| crystal | symmetry | system | theory | remark | result |
|---|---|---|---|---|---|
| GeSnTe2 | R-3m, no. 166 | (10-11) facet, outermost layer a half layer of Sn, subsurface Te, from the bulk band edges | r2SCAN+rVV10 | - | ionization potential (IP) 4.18 eV |
| Br6CaLiY | P-31c, no. 163 | Cr-on-Li substitution | r2SCAN+rVV10 with HSE06 band edges | - | zero-phonon line for hole capture in charge state 0 3.16 eV; reorganisation energy λ for hole capture by a centre of charge 0 0.78 eV; mean energy of the phonons coupled to hole capture by a centre of charge 0 19 meV; Huang–Rhys factor S (lower bound, hole capture, q = 0) 40.2; ΔEb (classical, nonradiative hole capture, q = 0) 1.82 eV; free-to-bound emission peak (radiative hole capture, initial q = 0) 2.38 eV |
| GaInO4Zn | P2/m, no. 10 | W-on-In substitution complexed with the In vacancy, ordered alloy phase | HSE06 | shallow levels aren't counted | maximum stable charge 2 e; lowest stable charge state q_min -1 e |
| Y10Ga3Sb3 | P-62m | (10-11) surface, ending in YGa over YSb and, on the other side, ending in YSb over Y | r²SCAN | - | mean surface excess energy per unit area 1.14 J m⁻²; mean surface stress (fxx + fyy)/2 (tension positive) 0.4 N/m |
| O4TiZr | P2/c, no. 13 | Fe-on-Zr substitution, growth conditions most conducive to defect formation | r2SCAN with HSE06 band edges | further charges may be stable | formation energy at the VBM for charge state -2 7.04 eV |
| CHgN2 | P2_1/c, no. 14 | (001) facet, outermost layer N, subsurface N and C | r2SCAN+rVV10 | - | tensile surface stress τ averaged over in-plane directions 0.0 N/m |
| ZnGaAlO4 | Imma | (001) surface, ending in half a plane of Zn over Al2O4, from the bulk band edges | HSE06 | - | ionization potential (IP) 7.53 eV |
| Zn2Ge3O8 | C2/m | (110) surface, ending in O over O and Zn | r²SCAN | - | surface formation energy 1.24 J m⁻² |